formula	symmetry	method	mass density [g cm⁻³]	mean nearest-neighbour (NN) spacing [Å]	unit cell dimension a [Å]	lattice parameter b [Å]	cell parameter along the c axis [Å]	avg. NN distance at the Nb site (10 neighbors) [Å]
NbV₂Si₆	No. 21	DFT-r2SCAN	5.060	2.489	4.657	7.991	6.407	2.639